Calculated properties

HfO2 on GaN(0001), N atom (bonded to 1 O at 1.48 Å and 3 Ga at 1.95 to 1.99 Å; 0.0 Å from the defect's centre; 0.9 Å into the GaN from the interface at the N face (000-1) of GaN) at an N dangling bond (backed by three Ga) (charge +1; 0.9 Å into the GaN from the interface at the N face (000-1) of GaN) in a stack by r2SCAN ΔSCF on HSE06 geometries (remark: atoms' shifts narrowly missed their lab check; one small model of the interface; the defect has rebonded away from its first site) => core-level N 1s binding-energy shift (relative to the same atom without the defect) 1.35 eV
C1 Nb1 (Fm-3m), point defect O_{i}, minimum-energy configuration, O uptake from O2 gas by RPBE on rescaled r2SCAN geometries (remark: not checked against measurements; the defect's cell may have distorted, which slightly raises its energy) => solution energy (without zero-point energy) 1.82 eV, solution energy (with zero-point energy from r2SCAN) 1.83 eV
α-cristobalite SiO2(101) surface with 4.9 single silanol groups per nm², band of the O-H stretch of weakly hydrogen-bonded OH bonded to Si (the lower in wavenumber of 2 such; one mode per cell) at the reacting site before the step O-H* + GaMe3 → O-GaMe2* + CH4, cell area 1.6 nm² by r2SCAN+rVV10 (remark: not checked against measurements) => infrared intensity (per cell, field normal to the surface) 18 km/mol
H3O⁺-mediated hydrolysis of the Ge–O bond of GeH3-OH in water, extra explicit waters: 3, etchant: 1 M, mechanism: associative by DLPNO-CCSD(T)/CBS//B3LYP-D4 plus ωB97M-V/SMD solvation (remark: this method missed its lab check) => Gibbs energy barrier at 25 °C (largest rise from the reactants or any minimum reached first) 38.8 kJ/mol, log10 of the Eyring rate per bond in s⁻¹ (25 °C, 1 mol/L of etchant) 6.0
Al(CH3)_ads + H_ads → Al_ads + CH4_ads on the (100) surface of rhodium by RPBE//rev-vdW-DF2 (remark: this method puts whole depositions too far uphill) => reaction energy (each species adsorbed separately) 0.37 eV
B–O bond cleavage in B(OH)2-OSi(OH)3 (a borosilicate glass cluster model) by H3PO4 in aqueous solution, extra explicit waters: 6, etchant: 1 M, mechanism: associative by ωB97M-V/C-PCM//B3LYP-D4 (remark: this method missed its lab check) => Gibbs energy of the reactant complex relative to the separated reactants (25 °C) 8.1 kJ/mol, Gibbs energy of the first transition state relative to the separated reactants (B-O forms and H transfer, 25 °C) 35.8 kJ/mol, Gibbs energy of the intermediate relative to the separated reactants (adduct, 25 °C) 40.8 kJ/mol, Gibbs energy of the second transition state relative to the separated reactants (B-O breaks and H transfer, 25 °C) 56.7 kJ/mol, Gibbs energy of the product complex relative to the separated reactants (25 °C) 55.7 kJ/mol
zinc-blende GaP (F-43m), (Si_{Ga} + V_{Ga}) complex, charge -2, atom: Si with 4 P at 2.22 to 2.30 Å, part of the defect by HSE06 ΔSCF on r2SCAN geometries (remark: such values missed their lab check; one k-point can split like atoms by about 0.3 eV; the frozen core may make Si's shifts 10 to 20% too large) => core-level Si 2p binding-energy shift (relative to Si on Ga's site at charge +1) -1.07 eV
aqueous conversion of [Ag(C3H2O4)2]³⁻ (linear, singlet, ligand bound by 2 carboxyl O) to [Ag(C3H2O4)2]³⁻ (T-shaped, singlet, ligand bound by 3 carboxyl O), ligand, in any protonation state: malonate by ωB97M-V/SMD//B3LYP-D4 with no outer waters (remark: not checked against measurements) => standard Gibbs energy change at 25 °C 0.0 kJ/mol
substitutional In on the Ni site in amorphous Ni50Ta50, site-averaged by RPBE on r2SCAN geometries (remark: not checked against measurements; a learned potential made the glass; only 2 sites gave a value) => substitution energy (against bulk In and bulk Ni) 1.61 eV
amorphous In-Ga oxide (In:Ga = 1:2), In atom (with a share of the trapped electrons; neighbours O at 2.06, 2.12, 2.36 and 2.36 Å; nearest metal Ga at 2.60 Å; 3.05 Å from the defect) at interstitial H (charge -1; as a hydroxyl; nearest metals Ga at 2.5 Å, Ga at 2.6 Å, In at 2.8 Å, In at 3.0 Å and In at 3.1 Å) by r2SCAN ΔSCF (remark: not checked against measurements; a learned potential made the glass; metals trap two of the electrons, and in HSE06 such forms are almost never as stable as charge +1; includes a lasting rearrangement of the glass; without the cell's charged background, about 0.2 eV higher per unit of positive charge) => core-level In 3d binding-energy shift (relative to its element's mean in the defect-free film) -0.27 eV
gas-phase reaction Mo(MeCp)(CO)2(NO) + Si(NH2)4 → Mo(NHSi(NH2)3)(CO)2(NO) + MeCpH, second reactant: a molecular model of an amino group; surface modeled: silicon nitride; MeCpH: 1-methylcyclopentadiene by transition-state theory with Eckart tunneling on PW6B95-D3(BJ)//ωB97X-D3(BJ) (ωB97X-V for some structures) (remark: not checked against measurements; another of the model's groups binds in the highest saddle, which may lie too low) => log10 of the rate constant in cm³ molecule⁻¹ s⁻¹ (100 °C, high-pressure limit) -30.6, log10 of the rate constant in cm³ molecule⁻¹ s⁻¹ (200 °C, high-pressure limit) -27.6, log10 of the rate constant in cm³ molecule⁻¹ s⁻¹ (300 °C, high-pressure limit) -25.6, log10 of the rate constant in cm³ molecule⁻¹ s⁻¹ (400 °C, high-pressure limit) -24.1
In-Ga-Zn oxide (amorphous, 2:3:1 metal atomic ratio), O atom (bonded to 2 Ga and 1 Zn; 2.72 Å from the defect) at interstitial H (charge -1; as H on metal; nearest metals Zn at 1.6 Å, Ga at 1.7 Å, Ga at 3.2 Å, Ga at 3.5 Å and Zn at 3.6 Å) by r2SCAN (remark: not checked against measurements; a learned potential made the glass; usually not the lowest form at this charge; without the cell's charged background, about 0.2 eV higher per unit of positive charge; with the core hole its sign may differ) => initial-state O 1s binding-energy shift (relative to its element's mean in the defect-free film) -0.70 eV, initial-state O 1s binding-energy shift (relative to the same atom without the defect) -0.19 eV